Simulation summary

Within HSE06, Cd3Hg2Se2Te3 [Cm, No. 8] is found to have a computed smallest direct gap of 0.678 eV.
Within r2SCAN+SOC, the Ti-Ta-Mo compound TiTa2Mo5 [I4/mmm, No. 139] is found to have a density of states within about 0.4 eV of the Fermi level of 0.793 states/eV per atom.
A neutral Zn antisite on the Mg site (Zn(Mg)) (next to 3 Ir, 1 Mg and 12 Zn) in Mg-Ir-Zn compound Mg3IrZn8 [P3m1, No. 156] (36-atom simulation cell, with respect to the elemental phases) was studied in optPBE-vdW (remark: doubtful: it includes the strain energy of another functional's geometry), where its formation energy equals 0.8 eV.
Rb5Cl4I [C2/m, No. 12] was studied in PET-OMat-S (machine-learned potential), where its bulk modulus equals 12 GPa.